Calculated properties

- gaseous MgEtCl, name: chloro(ethyl)magnesium: binary-encounter-Bethe (BEB) theory on Hartree-Fock orbitals with an ωB97M-V threshold (remark: this method missed its lab check) maximum total ionisation cross section by electron impact 11.8 Å²
- the reaction SiH3CH3* → SiH2CH3* + H* on Si-terminated IrSi(011) (axes b < a < c) precovered with 4.4 PF3 per nm², 1.57 nm² cell: harmonic transition-state theory on RPBE//rev-vdW-DF2 log10 kb (s⁻¹ per site, unit coverages) at 300 °C 7.9
- amorphous indium zinc oxide with an atomic In:Zn ratio of 5:1, Zn atom (bonded to 4 O at 1.94 to 2.05 Å), quenched sample no. 6, free of defects: LAK on r²SCAN geometries (remark: such values missed their lab check; a learned potential made the glass) C_Q(⁶⁷Zn) -21.1 MHz
- H₃PO₄-assisted Si-N hydrolysis step in aqueous etching of SiCN (modeled by the SiF₃-NHCH₃ cluster), 3 added explicit waters, c(etchant) = 1 mol/L, along the associative path: LC-ωPBE-D3(BJ)/SMD//B3LYP-D4 (remark: this method missed its lab check) ΔG(separated reactants → TS4) at 25 °C (H transfer with Si–O bond breaking) -16.9 kJ mol⁻¹, free energy of the adduct INT4 relative to the isolated reactants at 25 °C -54.9 kJ mol⁻¹, ΔG of TS5 (Si–N cleavage) vs. separated reactants at 25 °C -1.4 kJ mol⁻¹, ΔGPC relative to isolated reactants (T = 25 °C) -75.2 kJ mol⁻¹
- gas-phase dissociative ionization e⁻ + WCl5(OtBu) → WCl4(OtBu) + Cl⁺ + 2 e⁻: PBE0-D3(BJ)//ωB97X-D3(BJ) (remark: not checked against measurements) thermochemical threshold Eth(0 K) 15.32 eV
- amorphous oxide with a metal composition of In:Ga:Zn = 1:1:2, H atom (of a hydroxyl; nearest O at 0.989 and 1.68 Å; its O has Zn at 1.99 Å (which has 4 O), Zn at 2.14 Å (5 O), In at 2.26 Å (5 O)) at interstitial H (charge -1; as a hydroxyl; nearest metals Zn at 2.5 Å, Zn at 2.6 Å, Zn at 2.6 Å, Zn at 2.6 Å and In at 2.7 Å): DFT (r2SCAN) (remark: such values missed their lab check, which had only other elements; a learned potential made the glass; it may ionize in a larger cell; metals trap two of the electrons, and in HSE06 such forms are almost never as stable as charge +1; includes a lasting rearrangement of the glass) ²H quadrupole coupling C_Q (eQV_zz/h) 0.215 MHz, η (EFG) 0.04
- amorphous In-Ga-Zn oxide (In:Ga:Zn = 1:1:4), O atom (bonded to 4 Zn at 1.91 to 1.98 Å), defect-free, quenched sample 6: LAK on r²SCAN geometries (remark: such values missed their lab check; a learned potential made the glass) ¹⁷O NMR quadrupolar coupling parameter C_Q -2.92 MHz
- YAG (Y3Al5O12) in Ia-3d, Ag on Y's site: hybrid DFT (HSE06) zero-phonon energy for electron capture at a centre of charge -1 3.50 eV, relaxation energy E_rel (electron capture, initial charge -1) 1.21 eV, mean phonon energy ħω for electron capture at q = -1 63 meV, Huang–Rhys factor S (lower bound, electron capture, q = -1) 19.2, classical electron capture barrier for charge state -1 1.08 eV, luminescence band maximum for radiative capture of an electron by the defect with charge -1 2.29 eV
- S diffusion along the Σ19 (331)[1-10] symmetric tilt grain boundary in fcc Cu: DFT (PBEsol) (remark: the same calculation in r2SCAN missed its lab check) activation energy Q for diffusion parallel to [11̄0], incl. any defect formation 0.48 eV, activation energy Q for diffusion parallel to [116̄], incl. any defect formation 1.08 eV, activation energy in the easiest direction minus the bulk value -1.14 eV, difference between grain-boundary and bulk activation energies plus segregation energy (lowest-barrier direction) -1.77 eV
- reaction Ni(acac)2* → Ni(CH3C(O)CHC(CH2)O)(acac)* + H* on Ni/Si-terminated NiSi(111) precovered with 2.6 N(CH3)2 per nm², 1.54 nm² cell, acac: acetylacetonate: optB88-vdW//rev-vdW-DF2 (remark: the same calculation in rev-vdW-DF2 missed its lab check on clean surfaces' barriers; the layer rearranges into a higher form than its reference, and a lower one may exist; an adsorbed state may be short-lived; a lower path, on which other bonds change too, may exist; only an estimate, as no saddle converged) activation energy (Ea) relative to the adsorbed reactant state 1.72 eV
- reaction (MeCp)* → cyclo[C(CH3)CHCCHCH]* + H* on Al-terminated D023-ZrAl3(110): optB88-vdW//rev-vdW-DF2 (remark: not checked against measurements) ΔE of reaction with adsorbates at infinite separation 0.29 eV
- rearranged form of amorphous HfO2 with F, then modified (added HF: 0.8 per nm²), recoil ejection of OH from the surface, kick along the outward normal to the group OH as a whole, which has 2 O-Hf bonds to the surface and whose O lies 2.52 Å below the highest atom, 1.19 nm² cell at 0 K: PBEsol on r²SCAN geometries (remark: not checked against measurements; a learned potential made the glass) ΔE for removal of neutral OH to infinity (all atoms frozen) 6.77 eV
- otherwise H-covered Si(001)-(2×1) with SB steps (rebonded), reaction Cl* + H* → HCl(g) (recombinative desorption) at the two atoms of the upper terrace's last dimer (Ge-Cl and Ge-H), 4.73 nm² slab cell: r²SCAN+rVV10 zero-point vibrational energy (ZPVE) correction to the reaction energy for forming the separated products -0.06 eV
- ZB GaAs, oxygen–boron defect pair (O_{As}–B_{Ga}), q = +1, point group Cs: RPBE at r²SCAN's lattice (remark: the structure may be metastable in r2SCAN) bond length r(B–O) at the defect centre (64-site cell, one-point Brillouin-zone sampling) 1.338 Å
- tetragonal rutile SnO₂, vacancy–antimony defect pair (V_{Sn}–Sb_{Sn}), most stable geometry for each charge state: DD-r²SCAN (remark: not checked against measurements) V_rel (q = -3, EF = VBM) 5.6 Å³, relaxation volume at charge -3, Fermi level at the bottom of the conduction band -20.2 Å³, slope of defect formation energy vs. (001) biaxial tensile strain, charge state -3, Fermi level at VBM -137 meV/%, strain coefficient of the formation energy for uniaxial stress along [100], tension positive, charge state q = -3, EF = VBM -27 meV/%
- zincblende ZnSe, nitrogen–indium defect pair (N_{Se}–In_{Zn}), charge 0, atom: In with 1 N at 2.12 Å and 3 Se at 2.64 to 2.65 Å, part of the defect: DFT (r2SCAN) In Bader charge q (ground state) 1.26 e
- rutile TiO2 in P42/mnm, Cu on Ti's site, net spin 2 μB at charge -1 and 1 μB at charge -2: hybrid DFT (HSE06) (remark: depends on the cell's size; the host also self-traps holes; such energies were too low in their lab check) vertical emission energy for radiative capture of a hole by the defect in charge state -2 0.05 eV, vertical optical ionization energy, hole to the valence band, initial charge state -1 1.73 eV
- gas-phase exchange reaction of (TMEDA)NiCl₂ with SiH(CH₃)₃ yielding (TMEDA)NiHCl and SiCl(CH₃)₃, tmeda: tetramethylethylenediamine: PW6B95-D3(BJ)//ωB97X-D3(BJ) (remark: not checked against measurements; a ground state's spin is unsure) ΔH of reaction at 298 K 57.9 kJ mol⁻¹
- clean MgO(100), one impact of a neutral 50 eV Ar atom, incident along the normal, on a line that passes 0.62 Å from O at the top and 1.48 Å from Mg at the top, slab at 0 K: r²SCAN molecular dynamics (remark: one trajectory, not a mean) E_kin of the remaining atoms at the final time step (351 fs) 8.68 eV, potential energy change at the end of the simulation (351 fs) 22.11 eV, energy transferred to the surrounding solid, modelled by damping, over the full 351 fs trajectory 16.97 eV
- the gas-phase dissociation WO2(OtBu)2 → WO(OtBu)2 + O: B2GP-PLYP-D3(BJ)//ωB97X-D3(BJ) (remark: not checked against measurements) ΔE_diss(0 K) 7.11 eV
- gas-phase silylation Ti(N(CH3)2)2Cl2 + Si2H6 → Ti(N(CH3)2)(SiH3)Cl2 + SiH3N(CH3)2: ωB97X-D3(BJ) activation entropy at 298 K and 1 bar relative to the separated reactants on the singlet surface -217.1 J/(mol K), ΔZPVE from the separated reactants to the singlet TS 12.5 kJ mol⁻¹
- thermal NiCp(NO)/(CH₃)₂NNH₂ ALD of Ni on Ni(111), doses: 10 Pa for 2 s then 100 Pa for 10 s, with 5 s purges: a mean-field microkinetic model on r²SCAN+rVV10//rev-vdW-DF2 (worse than guessing on published processes) (remark: this model missed its lab check; the model has no sink for the precursor's carbon, so any that stays limits growth; no growth of Ni, with solid C favoured; that may be false, as this functional puts deposition too far uphill) net Ni GPC at 100 °C 0.00 atoms/nm², net Ni GPC at 200 °C 0.00 atoms/nm², net Ni GPC at 300 °C 0.00 atoms/nm², net Ni GPC at 400 °C 0.0075 atoms/nm²
- interstitial Ge in amorphous Si₄O₅N₂, charge state 0, averaged over cells: DFT (r2SCAN) (remark: a learned potential made the glass) q_Bader(Ge) at the migration saddle 0.40 e, N↑ − N↓ at the saddle point of migration 0.0 μ_B, dNN(Ge) at the migration transition state 2.13 Å, E_strain(TS) of the amorphous host, migration 2.08 eV
- NbN in P6̄m2, interstitial tantalum diffusion: DFT (r2SCAN) (remark: not checked against measurements; the whole cell distorts, so it may depend on the cell's size; a lower path may be missing) Em along [001] 2.92 eV, 3D migration barrier 3.05 eV, solution energy at the highest saddle point, relative to bulk Ta 14.26 eV
- gaseous SiH3Et, name: ethylsilane: binary-encounter-Bethe (BEB) theory on G0W0 levels//ωB97X-D3(BJ) (remark: not checked against measurements) 12 eV total electron ionisation (EI) cross-section 0.0923 Å², 15 eV total electron ionisation (EI) cross-section 1.28 Å², 20 eV total electron ionisation (EI) cross-section 3.91 Å², 30 eV total electron ionisation (EI) cross-section 7.59 Å², 50 eV total electron ionisation (EI) cross-section 10.2 Å², 70 eV total electron ionisation (EI) cross-section 10.6 Å²
- β-Si₃N₄(0001) surface with 6.0 OH and 6.0 NH groups per nm², etch step (*N)2(*NH)SiF + HF(g) + NH3(g) → (*N)2SiF2···*NH2 + NH3(g) (HF adding across the Si-N back bond (to *NH), with NH3 as the proton's relay), lateral cell area of 1.50 nm²: r²SCAN+rVV10 (remark: this method missed its lab check on barriers; a lower path may exist; the surface is metastable, as it has a lower form) intrinsic barrier from the adsorbed state 1.64 eV, transition-state energy vs. reactants at infinite separation 0.11 eV, Ea,rev (from the adsorbed products) 0.80 eV, overall barrier including desorption (largest rise from any state to a later one) 1.72 eV
- polar Pca2₁ phase of ZrO₂ with 6.25 cat.% Al and 6.25 cat.% Ta, in-plane lattice fixed to the polar phase's (001) plane at -2% biaxial strain, most stable orientation of this phase, one Zr₂₈Al₂Ta₂O₆₄ special quasirandom structure: DFT (r2SCAN) (remark: not checked against measurements) total energy difference with respect to the Pca2_1 ferroelectric film -9.4 meV per formula unit
- amorphous oxide with a metal composition of In:Ga:Zn = 1:3:6, Ga atom (neighbours O at 1.80, 1.82 and 1.84 Å; nearest metal Zn at 2.66 Å; 2.26 Å from the defect) at an O vacancy holding one H (charge 0; as H on metal; the missing O was bonded to 2 Ga and 1 Zn; nearest metals Ga at 1.7 Å, Zn at 2.0 Å, Ga at 2.3 Å, Zn at 3.2 Å and Ga at 3.3 Å): DFT (r2SCAN) (remark: a learned potential made the glass; this form is never the stable one in HSE06) s-orbital spin population in the atom's PAW sphere 0.034 electrons, p-projected spin density integrated over the atomic PAW sphere 0.071 electrons, d component of the site-projected spin magnetisation (PAW sphere) 0.020 electrons
- H-substituted ZnO (P63mc, O-site dopant fraction 1.39%, dopant density 5.9×10²⁰ cm⁻³), without spin-orbit coupling, periodic arrangement of neutral dopant atoms, undoped bulk r2SCAN cell dimensions: LAK on r²SCAN geometries (remark: not checked against measurements) shift of the lowest VBM sublevel (doped − undoped) -0.277 eV, spectral weight of the lowest VBM-derived level 11 %, energy of the second-lowest VBM-derived level in the doped crystal relative to the undoped VBM 0.009 eV, SW of the 2nd-lowest VBM sublevel 83 %
- amorphous indium gallium oxide with an atomic In:Ga ratio of 1:5, O atom (bonded to 3 Ga; 2.81 Å from the defect) at interstitial H (charge -1; as a hydroxyl; nearest metals Ga at 2.2 Å, Ga at 2.4 Å, In at 2.7 Å, In at 3.0 Å and Ga at 3.2 Å): LAK on r²SCAN geometries (remark: such values missed their lab check; a learned potential made the glass; metals trap two of the electrons, and in HSE06 such forms are almost never as stable as charge +1; includes a lasting rearrangement of the glass) ¹⁷O NMR quadrupolar coupling parameter C_Q 6.82 MHz
- amorphous oxide with a metal composition of In:Ga:Zn = 2:1:1, Ga atom (bonded to 5 O; 3.91 Å from the defect) at an O vacancy holding one H (charge +1; as H on metal; the missing O was bonded to 3 In and 1 Zn; nearest metals In at 2.0 Å, Zn at 2.0 Å, In at 2.3 Å, In at 2.4 Å and Ga at 3.2 Å): DFT (r2SCAN) (remark: not checked against measurements; a learned potential made the glass; without the cell's charged background, about 0.2 eV higher per unit of positive charge; with the core hole its sign may differ) Ga 1s XPS binding energy shift (initial-state approximation) referenced to the mean of all Ga sites in the defect-free film 0.01 eV, Ga 1s binding energy shift in the initial-state approximation, relative to the same atom without the defect 0.26 eV
- BAs (F-43m) with Sn on 3.12% of the B sites (1.1×10²¹ cm⁻³), periodic array of neutral dopants, at the undoped r2SCAN lattice, no spin-orbit coupling: HSE06 on r²SCAN geometries (remark: not checked against measurements) ratio of free-electron concentration to dopant concentration 1, calculated energy gap of the pure host crystal 1.820 eV